TiTaSi₄(100) surface [Pmma], thickness t = 7.1 Å; LDA; E_vac − E_F 4.65 eV